First-principles data

According to rev-vdW-DF2, the Si-terminated HfSi(210) slab with SiF2I2 adsorbed (bulk axes b < c < a) (remark: this method missed its lab check on binding energies; an adsorbate has partly split) has an adsorption Gibbs free energy ΔG_ads(T, p) at T = 200 °C and p = 10 Pa, harmonic approximation of -0.79 eV, an adsorption Gibbs free energy ΔG_ads(T, p) at T = 300 °C and p = 10 Pa, harmonic approximation of -0.53 eV and an adsorption Gibbs free energy ΔG_ads(T, p) at T = 400 °C and p = 10 Pa, harmonic approximation of -0.28 eV.
According to rev-vdW-DF2, Al(CH3CH(CH2)CH3)2Cl adsorbed on Al/Cu-terminated θ-CuAl2(101) (remark: this method missed its lab check on binding energies) has an adsorption Gibbs free energy ΔG_ads(T, p) at T = 200 °C and p = 10 Pa, harmonic approximation of -0.13 eV, an adsorption Gibbs free energy ΔG_ads(T, p) at T = 300 °C and p = 10 Pa, harmonic approximation of 0.15 eV and an adsorption Gibbs free energy ΔG_ads(T, p) at T = 400 °C and p = 10 Pa, harmonic approximation of 0.44 eV.
According to RPBE//rev-vdW-DF2, Al(MeCp) adsorbed on Al-terminated D023-ZrAl3(110) (remark: the same calculation in rev-vdW-DF2 missed its lab check on binding energies) has an adsorption Gibbs free energy ΔG_ads(T, p) at T = 200 °C and p = 10 Pa, harmonic approximation of 0.15 eV, an adsorption Gibbs free energy ΔG_ads(T, p) at T = 300 °C and p = 10 Pa, harmonic approximation of 0.41 eV and an adsorption Gibbs free energy ΔG_ads(T, p) at T = 400 °C and p = 10 Pa, harmonic approximation of 0.67 eV.
According to optB88-vdW//rev-vdW-DF2, Mo(C6H6)2 adsorbed on the (110) facet of tetragonal-phase MoSi2 terminated by molybdenum and silicon (remark: the same calculation in rev-vdW-DF2 missed its lab check on binding energies) has an adsorption Gibbs free energy ΔG_ads(T, p) at T = 200 °C and p = 10 Pa, harmonic approximation of 0.26 eV, an adsorption Gibbs free energy ΔG_ads(T, p) at T = 300 °C and p = 10 Pa, harmonic approximation of 0.50 eV and an adsorption Gibbs free energy ΔG_ads(T, p) at T = 400 °C and p = 10 Pa, harmonic approximation of 0.74 eV.
At the r2SCAN+rVV10//rev-vdW-DF2 level, AlH2(Me-amd) adsorbed on Al/Cu-terminated η2-CuAl(001) (axes b < c < a) (Me-amd: N,N'-dimethylacetamidinate) (remark: the same calculation in rev-vdW-DF2 missed its lab check on binding energies) shows an adsorption Gibbs free energy ΔG_ads(T, p) at T = 200 °C and p = 10 Pa, harmonic approximation of -0.89 eV, an adsorption Gibbs free energy ΔG_ads(T, p) at T = 300 °C and p = 10 Pa, harmonic approximation of -0.54 eV and an adsorption Gibbs free energy ΔG_ads(T, p) at T = 400 °C and p = 10 Pa, harmonic approximation of -0.20 eV.
According to optB88-vdW//rev-vdW-DF2, Ni(CO)4 adsorbed on the Al/Ni-terminated NiAl(110) surface (remark: the same calculation in rev-vdW-DF2 missed its lab check on binding energies) has an adsorption Gibbs free energy ΔG_ads(T, p) at T = 200 °C and p = 10 Pa, harmonic approximation of -0.35 eV, an adsorption Gibbs free energy ΔG_ads(T, p) at T = 300 °C and p = 10 Pa, harmonic approximation of -0.08 eV and an adsorption Gibbs free energy ΔG_ads(T, p) at T = 400 °C and p = 10 Pa, harmonic approximation of 0.18 eV.
At the r2SCAN+rVV10//rev-vdW-DF2 level, Si(CH3)3(N(C(CH3)(NCH3))(CH3))/Ni(111) (remark: the same calculation in rev-vdW-DF2 missed its lab check on binding energies) shows an adsorption Gibbs free energy ΔG_ads(T, p) at T = 200 °C and p = 10 Pa, harmonic approximation of -0.17 eV, an adsorption Gibbs free energy ΔG_ads(T, p) at T = 300 °C and p = 10 Pa, harmonic approximation of 0.19 eV and an adsorption Gibbs free energy ΔG_ads(T, p) at T = 400 °C and p = 10 Pa, harmonic approximation of 0.54 eV.
According to r2SCAN+rVV10//rev-vdW-DF2, Rh(CH3COCHCOCH3)3 adsorbed on the (100) face of rhodium (acac: acetylacetonate) (remark: the same calculation in rev-vdW-DF2 missed its lab check on binding energies) has an adsorption Gibbs free energy ΔG_ads(T, p) at T = 200 °C and p = 10 Pa, harmonic approximation of -2.05 eV, an adsorption Gibbs free energy ΔG_ads(T, p) at T = 300 °C and p = 10 Pa, harmonic approximation of -1.68 eV and an adsorption Gibbs free energy ΔG_ads(T, p) at T = 400 °C and p = 10 Pa, harmonic approximation of -1.32 eV.